Simulation summary

| Compound | Space group | System | measured | Method | Remark | Result |
|---|---|---|---|---|---|---|
| Y3Al5O12 garnet | - | substitutional Zr on the Y site | - | r2SCAN with HSE06 band edges | less sure for a partly filled d or f shell; the host's gap may be too narrow; this method missed its lab check | (+1/0) CTL above the VBM 4.97 eV; donor ionization energy (+1/0) 1.28 eV |
| 2H-WSe2 | P63/mmc | P on W's site | - | DD-RSH-CAM | a charge may not be stable; this method missed its lab check | (+1/0) CTL above the VBM 0.02 eV; donor ionization energy (+1/0) 1.49 eV; acceptor ionization energy (0/-1) 0.52 eV; (0/-1) CTL below the CBM 0.99 eV |
| alpha-Si3N4 | P31c | substitutional vanadium on the Si site, on the 6c site with 4 N neighbours at a mean 1.74 Å | - | DD-RSH-CAM | less sure for a partly filled d or f shell; a charge may not be stable; the carriers may be the host's own; this method missed its lab check | (-2/-4) CTL above the VBM 7.05 eV; (-2/-4) CTL below the CBM 0.20 eV |
| 2H-WS2 | P63/mmc | substitutional Pb on the W site | - | r2SCAN+rVV10 with HSE06 band edges | spin-orbit coupling matters here, and is left out; a lower state may be missing | acceptor ionization energy (0/-1) 0.40 eV; (0/-1) CTL below the CBM 1.18 eV |
| monoclinic O3 W1 | P21/c | interstitial F | - | HSE06 | a lower state may be missing; the host's gap is unsure; this method missed its lab check | (+1/-1) CTL above the VBM 1.77 eV; (+1/-1) CTL below the CBM 1.33 eV |
| 4H-SiC | P63mc | substitutional Pb on the C site, on the 2b site with 4 Si neighbours at a mean 1.88 Å | - | r2SCAN with HSE06 band edges | spin-orbit coupling matters here, and is left out; the host's gap may be too narrow | (+2/+1) CTL above the VBM 0.75 eV; (+2/+1) CTL below the CBM 2.39 eV; (+1/0) CTL above the VBM 1.27 eV; donor ionization energy (+1/0) 1.87 eV |
| Ag on Sn's site in free-standing monolayer SnO | - | - | - | rev-vdW-DF2 | such values missed their lab check | (-1/-2) CTL above the VBM 3.50 eV; (-1/-2) CTL below the CBM -0.46 eV; vacuum-referenced (-1/-2) charge transition level -2.08 eV |
| monoclinic HfO2 | P21/c | Na on Hf's site, net spin 1 μB at charge -2 and 0 μB at charge -3 | - | HSE06 | one charge is never the lowest (negative U) | (-2/-3) CTL above the VBM 1.38 eV; (-2/-3) CTL below the CBM 4.34 eV |
| Si | - | substitutional Pd paired with interstitial H, net spin 1 μB at charge 0 and 0 μB at charge -1 | - | r2SCAN | the spin is unsure; this method missed its lab check | acceptor ionization energy (0/-1) 0.61 eV; (0/-1) CTL below the CBM 0.16 eV |
| ZnTe | F-43m | Cr on Zn's site | ZnTe (F-43m): defect level above the valence band = 1.4 eV (for Cr, acceptor (-/0), substitutional on cation site) | r2SCAN+rVV10 with HSE06 band edges | spin-orbit coupling matters here, and is left out; less sure for a partly filled d or f shell; this method missed its lab check | (+1/0) CTL above the VBM 0.41 eV; donor ionization energy (+1/0) 1.91 eV; acceptor ionization energy (0/-1) 1.26 eV; (0/-1) CTL below the CBM 1.06 eV |
| rutile GeO2 | - | O vacancy paired with an O vacancy, in its lowest form at each charge | - | HSE06 | not checked against measurements | (+1/0) CTL above the VBM 3.03 eV; pressure coefficient of the (+1/0) transition level relative to the valence band maximum -22 meV/GPa; d(EC − ET)/dp, +1/0 level 75 meV/GPa |
| cubic Cu2 O1 | Pn-3m | substitutional F on the O site | - | r2SCAN with HSE06 band edges | spin-orbit coupling matters here, and is left out; may be too deep; a charge may not be stable; the carriers probably lie mostly on the host's atoms; this method missed its lab check | (+1/0) CTL above the VBM 0.03 eV; donor ionization energy (+1/0) 2.00 eV |
| Ge on S's site in free-standing monolayer 2H-MoS2 | - | - | - | rev-vdW-DF2 | such values missed their lab check | (-1/-2) CTL above the VBM 1.92 eV; (-1/-2) CTL below the CBM -0.19 eV; vacuum-referenced (-1/-2) charge transition level -4.24 eV |
| Ru atom dissolved interstitially in amorphous Nb2O5 | - | mean over cells' lowest sites | - | DD-PBE0 on r2SCAN geometries | not checked against measurements; a learned potential made the glass | (+4/+3) CTL above the VBM 2.18 eV; (+3/+2) CTL above the VBM 2.58 eV |
| alpha-Ga2O3 | R-3c | substitutional C on the Ga site | - | DD-RSH-CAM + a hydrogenic model with r2SCAN's band mass | the host's gap may be too wide; this method missed its lab check | (+1/0) CTL above the VBM 5.89 eV; donor ionization energy (+1/0) 0.02 eV |
| an adatom of Co on free-standing monolayer h-BN | - | - | - | dielectric-dependent range-separated hybrid r2SCAN | such values missed their lab check | (+1/0) CTL above the VBM 3.06 eV; vacuum-referenced (+1/0) charge transition level -4.78 eV; acceptor ionization energy (0/-1) 6.29 eV; vacuum-referenced (0/-1) charge transition level -1.56 eV |